## Ti2Cd(110) in #139, 10.1 Å thin film
PET-OMat-S (machine-learned potential) results
specific surface energy: 1.5 J m⁻²

## Rh3Al(0001) in #194, 8.6 Å thin film
BLYP results
electronic DOS in a window of about ±0.2 eV centered on the Fermi energy: 1.181 states/eV per atom

## MoCoAl10 in R-3, Pt substituting for Co, 1 in 4
DFT (LDA) results
lattice constant a: 4.866 Å
c-axis length: 25.76 Å
average nearest-neighbor distance at the 12-coordinate dopant site: 2.774 Å
per-atom volume change ΔV/V0: 1.009 %

## NbWSSe3 in #156, I_Se (site 1 of 3), on 1 of 12 sublattice sites
PBE+D3(BJ) results
electronic DOS in a window of about ±0.4 eV centered on the Fermi energy: 0.320 states/eV per atom